Simulation summary

| Compound | Space group | System | Method | Remark | Result |
|---|---|---|---|---|---|
| nickel disilicide (NiSi2) | Fm-3m | titanium diffusing by the vacancy mechanism, on Ni's site, paired with a vacancy of Ni | PBEsol on r²SCAN geometries | not checked against measurements; an upper bound; activation energies built on it missed their lab check | migration barrier in all three dimensions 2.16 eV; maximum saddle-point energy of the dopant-moving jumps, with the lowest dopant–vacancy pair as zero 2.16 eV |
| cubic yttrium sesquioxide | - | W_i migration, path: the lowest for long-range travel, charge +2 | DFT-PBEsol | not checked against measurements | activation energy for migration 2.63 eV; pressure derivative of the migration barrier, dE_m/dP 5.3 Å³ |